MACE-MPA-0 (machine-learned potential) gives Al<sub>5</sub>PAs<sub>3</sub>Sb (No. 44) (Imm2 order with 40% unlike pairs) a ΔE relative to the Imm2 ordered structure (20% unlike pairs) of -0.699 meV per atom.